Formula & Case & Theory & Remark & Result \\
\hline
N substituting for O near the a-Al$_2$O$_3$/a-InGaZnO$_4$ interface & a-InGaZnO$_4$ side, 2.7 Å from interface 2, local coordination 1 Ga + 2 In + 1 Zn & HSE06 & one site in one model; shallow levels aren't counted; the defect moves or rebonds away from this site; includes a wider rearrangement of the stack; a more oxidized form may be more stable & stable charge state at the VBM of amorphous InGaZnO$_4$ 5 e; stable charge q with the Fermi energy at the amorphous InGaZnO$_4$ conduction-band edge -1 e \\
V_Ga near the a-HfO$_2$/a-InGaZnO$_4$ interface & 1.0 Å from interface 1 on the amorphous InGaZnO$_4$ side & TASK & one site in one model; shallow levels aren't counted; the defect moves or rebonds away from this site; includes a wider rearrangement of the stack; a broken-symmetry spin state & stable charge state at the VBM of amorphous InGaZnO$_4$ 4 e; stable charge q with the Fermi energy at the amorphous InGaZnO$_4$ conduction-band edge -3 e \\
near-interfacial V_O with a neighboring 2 O → 2 N substitution in the a-SiO$_2$/a-InGaZnO$_4$ stack (model 2) & 3.2 Å from interface 1 on the amorphous InGaZnO$_4$ side & HISS & one site in one model; shallow levels aren't counted; involves a charge at which two N have bonded as N2 or its anion; the defect moves or rebonds away from this site; a nearby site is lower; a lower state of another sort isn't counted; includes a wider rearrangement of the stack & stable charge state at the VBM of amorphous InGaZnO$_4$ 6 e \\